First-principles data

When NaH (P63/mmc) is calculated with GGA-PBEsol, the calculated band gap is 2.3 eV.
We ran AM05 on BaCaZn2Si2 (P-3m1) (on the lattice of BaCaZn2Ge2) and found that its density of states within about 0.2 eV of the Fermi level is 0.189 states/eV per atom.